{"formula": "clean (001) surface of anatase TiO₂", "case": "etch step NF3(g) → 2 F (each on 1 Ti) + NF (on 1 O), with the surface's Ti-O and Ti-O parted (NF3 breaking its N-F bond), surface area of 1.28 nm² per cell", "xc": "r²SCAN+rVV10", "remark": "the surface is metastable, as it has a lower form", "Bader charge of the reacting Ti atom at the transition state [e]": 2.31, "Bader charge of the reacting O atom at the transition state [e]": -1.09, "Bader charge of the reacting N atom at the transition state [e]": 0.89, "Bader charge of the reacting F atom at the transition state [e]": -0.42}
{"formula": "interstitial F at the metastable form of the Σ5 (310)[001] symmetric tilt grain boundary in θ-CuAl2", "case": "Γ = 1/0.91 atoms/nm²", "xc": "RPBE", "remark": "not checked against measurements", "Rice-Wang change in the work of separation per solute atom (negative if embrittling) (solute at its most stable site on either fracture surface) [eV]": -0.93}
{"formula": "fluorinated m-ZrO₂ (001) surface, bridging F density 7.5 nm⁻², following replacement of 0.9 O nm⁻² at 2 F per O", "case": "surface area of 1.07 nm² per cell", "xc": "HSE06//r²SCAN+rVV10", "remark": "a rebuilt layer, which a real surface needn't reach", "highest occupied level of the slab's upper half (relative to vacuum) [eV]": -9.30, "lowest unoccupied level of the slab's upper half (relative to vacuum) [eV]": -3.69}
{"formula": "(1̄11) facet of monoclinic HfO₂, bare before replacement of O by 2 F at 0.8 nm⁻²", "case": "recoil ejection of HfF from the surface, outward-normal kick to the whole HfF group incl. shared ligands, 5 Hf-O, 1 Hf-F and 1 F-Hf bonds to the surface, Hf 1.23 Å below the highest atom, 1.31 nm² cell, 0 K, one trajectory, 19.28 eV recoil, departing fragment = kicked atoms plus ligands that stayed on them, minus any that broke away", "xc": "r²SCAN molecular dynamics", "remark": "may be off, as the trajectory didn't conserve energy well", "force pulling the departing fragment back (at 13.57 fs) [eV/Å]": 6.39, "force pulling the departing fragment back (at 24.88 fs) [eV/Å]": 7.07, "force pulling the departing fragment back (at 39.9 fs) [eV/Å]": 6.79, "force pulling the departing fragment back (at 56.87 fs) [eV/Å]": 6.96, "force pulling the departing fragment back (at 79.72 fs) [eV/Å]": 6.02, "force pulling the departing fragment back (at 109.13 fs) [eV/Å]": 3.64}
{"formula": "elementary step WI₂* + * → WI* + I* on W(110)", "xc": "harmonic transition-state theory on RPBE//rev-vdW-DF2", "remark": "a bond is so stretched that an adsorbate may be little more than its pieces; the barrier may be too low, as DFT didn't follow the whole path", "log10 of the forward rate constant in s⁻¹ (200 °C)": 11.0, "log10 of the forward rate constant in s⁻¹ (300 °C)": 11.2, "log10 of the forward rate constant in s⁻¹ (400 °C)": 11.4}
{"formula": "Mg interstitial in a-SiOCN with 11% H", "case": "q = +2, midgap Fermi level, mean over the most stable site in each supercell", "xc": "DFT-r2SCAN", "remark": "not checked against measurements; the glass is a bond-switching model", "solution energy (against bulk Mg) [eV]": 0.60, "solution energy (against a free Mg atom) [eV]": -1.11}
{"formula": "amorphous In₂O₃", "case": "H atom (neighbours In at 1.89 Å (which has 5 O), In at 2.13 Å (4 O); nearest O at 2.49 and 2.53 Å; H at 1.60 Å) at two interstitial H from a split H2 (charge 0; as one H on metal and a hydroxyl; the metals nearest to either H are In at 1.9 Å, In at 2.1 Å, In at 2.6 Å, In at 2.6 Å and In at 3.1 Å)", "xc": "DFT-r2SCAN", "remark": "such values missed their lab check, which had only other elements; a learned potential made the glass; includes a lasting rearrangement of the glass; the sign means little, as η is near 1", "quadrupole coupling C_Q of ²H [MHz]": -0.029, "field-gradient asymmetry η": 0.95}
{"formula": "initially bare Si(100), with buckled dimers (p(2×2)), after adsorbing 5.1 I per nm²", "case": "1.18 nm² cell", "xc": "r²SCAN+rVV10", "number of broken back bonds in the cell": 0}